crystal & system & method & remark & result \\
\hline
non-crystalline InGaZnO$_{4}$ formed by cooling at 3 kelvin per picosecond & In atom (with a share of the trapped electrons; neighbours O at 2.06, 2.21, 2.41 and 2.42 Å; nearest metal In at 2.85 Å; 2.13 Å from the defect) at an O vacancy holding one H (charge -1; as H on metal; the missing O was bonded to 2 In, 1 Ga and 1 Zn; nearest metals In at 1.3 Å, In at 2.1 Å, Ga at 2.3 Å, Zn at 2.7 Å and Ga at 3.4 Å) & HSE06 on r2SCAN geometries & such values missed their lab check, which had only other elements; a learned potential made the glass; metals trap two of the electrons, and in HSE06 such forms are almost never as stable as charge +1; the sign means little, as η is near 1 & quadrupole coupling constant C_Q of ¹¹⁵In -368 MHz; asymmetry η$_{Q}$ of the quadrupole coupling tensor 0.99 \\
a-InZnO (In:Zn = 1:5) & In atom (bonded to 5 O; 2.97 Å from the defect) at interstitial H (charge -1; as H on metal; nearest metals Zn at 1.7 Å, Zn at 1.7 Å, In at 2.7 Å, In at 3.0 Å and Zn at 3.0 Å) & HSE06 on r2SCAN geometries & such values missed their lab check, which had only other elements; a learned potential made the glass; usually not the lowest form at this charge & quadrupole coupling constant C_Q of ¹¹⁵In 262 MHz \\
amorphous oxide with a metal composition of In:Ga:Zn = 3:1:2 & In atom (bonded to 5 O and 1 H; to 5 O without the defect; 2.22 Å from the defect) at an O vacancy holding two H (charge +2; as one H on metal and a hydroxyl; the missing O was bonded to 4 In; nearest metals In at 2.0 Å, In at 2.2 Å, In at 2.3 Å, In at 2.5 Å and Ga at 3.5 Å) & r²SCAN & such values missed their lab check, which had only other elements; a learned potential made the glass; includes a lasting rearrangement of the glass & quadrupole coupling constant C_Q of ¹¹⁵In 216 MHz; asymmetry η$_{Q}$ of the quadrupole coupling tensor 0.64 \\
amorphous In-Ga-Zn oxide (In:Ga:Zn = 2:1:2) & In atom (bonded to 6 O at 2.10 to 2.35 Å), defect-free, quenched sample 4 & LAK on r2SCAN geometries & such values missed their lab check, which had only other elements; a learned potential made the glass & quadrupole coupling constant C_Q of ¹¹⁵In 176 MHz \\
amorphous oxide with a metal composition of In:Ga:Zn = 5:1:3 & In atom (bonded to 5 O; to 6 O without the defect; 3.20 Å from the defect) at interstitial H (charge -1; as a hydroxyl; nearest metals Zn at 2.6 Å, In at 2.8 Å, In at 2.9 Å, In at 3.1 Å and In at 3.1 Å) & r²SCAN & such values missed their lab check, which had only other elements; a learned potential made the glass; metals trap two of the electrons, and in HSE06 such forms are almost never as stable as charge +1; includes a lasting rearrangement of the glass & quadrupole coupling constant C_Q of ¹¹⁵In -325 MHz; asymmetry η$_{Q}$ of the quadrupole coupling tensor 0.37 \\
amorphous In-Zn oxide (In:Zn = 1:1) & In atom (bonded to 5 O and 1 H; to 6 O without the defect; 2.36 Å from the defect) at an O vacancy holding two H (charge +2; as one H on metal and a hydroxyl; the missing O was bonded to 4 In; nearest metals In at 2.0 Å, In at 2.1 Å, In at 2.4 Å, In at 2.6 Å and In at 3.5 Å) & LAK on r2SCAN geometries & such values missed their lab check, which had only other elements; a learned potential made the glass & quadrupole coupling constant C_Q of ¹¹⁵In 235 MHz \\
amorphous In-Ga-Zn oxide (In:Ga:Zn = 10:1:1) & In atom (bonded to 5 O; 3.57 Å from the defect) at interstitial H (charge -1; as a hydroxyl; nearest metals In at 2.6 Å, Zn at 2.6 Å, In at 2.7 Å, In at 2.8 Å and Zn at 2.9 Å) & HSE06 on r2SCAN geometries & such values missed their lab check, which had only other elements; a learned potential made the glass; it may ionize in a larger cell; metals trap two of the electrons, and in HSE06 such forms are almost never as stable as charge +1 & quadrupole coupling constant C_Q of ¹¹⁵In -281 MHz \\
amorphous oxide with a metal composition of In:Ga:Zn = 2:1:1 & In atom (bonded to 6 O; 3.85 Å from the defect) at interstitial H (charge -1; as H on metal; nearest metals Zn at 1.6 Å, In at 2.0 Å, In at 2.4 Å, Zn at 2.8 Å and Ga at 3.7 Å) & r²SCAN & such values missed their lab check, which had only other elements; a learned potential made the glass; usually not the lowest form at this charge; includes a lasting rearrangement of the glass & quadrupole coupling constant C_Q of ¹¹⁵In -159 MHz; asymmetry η$_{Q}$ of the quadrupole coupling tensor 0.28 \\
amorphous oxide with a metal composition of In:Ga:Zn = 3:1:1 & In atom (bonded to 6 O at 2.11 to 2.39 Å), no defects, quench #4 & r²SCAN & such values missed their lab check, which had only other elements; a learned potential made the glass & quadrupole coupling constant C_Q of ¹¹⁵In 251 MHz; asymmetry η$_{Q}$ of the quadrupole coupling tensor 0.67 \\
amorphous In-Zn oxide (In:Zn = 5:1) & In atom (bonded to 6 O at 2.05 to 2.38 Å), defect-free, quenched sample 1 & r²SCAN & such values missed their lab check, which had only other elements; a learned potential made the glass & quadrupole coupling constant C_Q of ¹¹⁵In -278 MHz; asymmetry η$_{Q}$ of the quadrupole coupling tensor 0.85 \\
amorphous oxide with a metal composition of In:Ga:Zn = 4:1:1 & In atom (bonded to 6 O at 2.13 to 2.41 Å), no defects, quench #1 & HSE06 on r2SCAN geometries & such values missed their lab check, which had only other elements; a learned potential made the glass; the sign means little, as η is near 1 & quadrupole coupling constant C_Q of ¹¹⁵In 153 MHz \\
amorphous oxide with a metal composition of In:Ga:Zn = 2:2:1 & In atom (bonded to 5 O; 3.92 Å from the defect) at interstitial H (charge +1; as a hydroxyl; nearest metals Ga at 2.3 Å, Zn at 2.6 Å, Ga at 2.9 Å, In at 3.1 Å and Ga at 3.2 Å) & LAK on r2SCAN geometries & such values missed their lab check, which had only other elements; a learned potential made the glass; includes a lasting rearrangement of the glass & quadrupole coupling constant C_Q of ¹¹⁵In -160 MHz \\